Calculated properties

Crystal  Symmetry  System  Functional  Remark  Result
tetragonal Ba2Sc2P2N  I4/mmm  -  SevenNet-l3i5 (machine-learned potential)  -  minimum optical phonon frequency ω_min at the Γ point (imaginary modes negative) 58.53 1/cm
trigonal BaLaIr  P3m1  -  HSE  without LO-TO splitting  highest-frequency Γ mode without LO–TO splitting 133 1/cm
trigonal ZrPt2S5Se  P3m1  -  HISS  -  calculated minimum direct band gap 1.555 eV
tetragonal Hf3Nb5Ru4  I4/mmm  -  r²SCAN  -  minimum optical phonon frequency ω_min at the Γ point (imaginary modes negative) 78.14 1/cm
Sc3AlO  P63/mmc  -  HSE12  -  minimum optical phonon frequency ω_min at the Γ point (imaginary modes negative) 109.6 1/cm
trigonal Sc4Ga2CN  P-3m1  -  LDA (VWN)  -  average DOS within approximately ±0.2 eV of the Fermi level 0.516 states/eV per atom
triclinic YSbSe4  P-1  pressurized to 0.5 GPa  HSE06+D3(BJ)  -  minimum optical phonon frequency ω_min at the Γ point (imaginary modes negative) 49.59 1/cm
tetragonal BaGa2Te4  P4/nbm  using the BaIn2Te4 cell parameters  GGA-PBEsol  -  calculated minimum direct band gap 0.536 eV
monoclinic HfZr3Ge4  Cm  -  PET-OMAD-S (machine-learned potential)  -  polycrystalline shear modulus in the Voigt-Reuss-Hill approximation 67.93 GPa; Hill Young's modulus EH 172.3 GPa; highest Γ-point phonon frequency of the simulation cell 252.1 1/cm; mixing energy relative to ZrGe and HfGe in the Cmcm structure -0.725 meV atom⁻¹; polycrystalline Poisson's ratio ν (Hill average) 0.268; isotropic aggregate VP 5.033 km s⁻¹
PtSiS  Pca21  -  GGA-PBEsol  -  isotropic aggregate VS 3.177 km s⁻¹; θD from elastic constants 417.9 K
hexagonal TiCu3  P63/mmc  -  r²SCAN  -  room-temperature resistivity 45 μΩ cm
cubic barium aluminum niobate (Ba2AlNbO6)  Fm-3m  +2.4% [111] uniaxial strain, lateral dimensions fixed  GGA-PBEsol  without LO-TO splitting  highest-frequency Γ mode without LO–TO splitting 734 1/cm
cubic Cs2LiBiCl6  Fm-3m  using the Cs2LiYCl6 cell parameters  rSCAN  -  calculated minimum direct band gap 4.368 eV
Pt2AuCu3  P4/mmm  -  r²SCAN  doubtful: the average over energy may be far from the value at the Fermi level itself, and can even change the other way  average DOS within approximately ±0.2 eV of the Fermi level 0.329 states/eV per atom
tetragonal YGaN2  P-4m2  +1% strain applied along the [100] axis  HSE  -  calculated band gap Eg 1.6 eV
Mg2LiInS4  I-42m  -  r²SCAN  -  static relative permittivity 7
KB3S5  P1  -  HSE  -  calculated band gap Eg 3.6 eV
monoclinic Sr2SbAs5  Cm  -  HISS  -  calculated band gap Eg 1.0 eV
Mg2RhAl2In  C2/m  -  BEEF-vdW  -  mean atomic volume 19 Å³ per atom
Zr6C  P-31m  -  BEEF-vdW  -  ΔEf -0.2 eV/atom
monoclinic Pb4S2SeTe  Cm  -  PET-OMAD-S (machine-learned potential)  -  minimum optical phonon frequency ω_min at the Γ point (imaginary modes negative) 28.59 1/cm
CoNiAg  I4mm  -  MACE-MPA-0 (machine-learned potential)  -  incompressibility 135 GPa
BaCu2HfS4  I222  -  DD-r2SCANH  -  calculated minimum direct band gap 2.919 eV
tetragonal FeMn2Pt  P4/mmm  -  GGA-PBEsol  doubtful  mean atomic volume 12 Å³ per atom
monoclinic Ge3S4Se2  C2/m  -  HSE06+D3(BJ)  -  calculated minimum direct band gap 0.865 eV
Sr3PBr3  Pm-3m  -  GGA-PBEsol  without LO-TO splitting  highest-frequency Γ mode without LO–TO splitting 191 1/cm
orthorhombic Ta3Ir6Cu2Au  Immm  -  MACE-MPA-0 (machine-learned potential)  -  incompressibility 271 GPa
orthorhombic ReRh2  Cmcm  -1% (010) biaxial strain  GGA-PBEsol  -  minimum optical phonon frequency ω_min at the Γ point (imaginary modes negative) 103.3 1/cm
rhombohedral KGdTe2  R-3m  +1.6% [0001] uniaxial strain, lateral dimensions fixed  GGA-PBEsol  -  minimum optical phonon frequency ω_min at the Γ point (imaginary modes negative) 83.56 1/cm
BiInO3  Cm  -  r²SCAN  -  ΔEf -1.5 eV/atom
rhombohedral SrAg4P2  R-3m  -  r²SCAN  -  ρ_calc 6.938 g/cm3; mean distance to the closest neighbouring atom 2.693 Å; unit-cell parameter a 4.474 Å; unit-cell edge length c 24.07 Å; mean distance between the Ag site and its first-shell neighbors 2.821 Å
Ti8CO  Fm-3m  -  HSE  -  ΔEf -0.8 eV/atom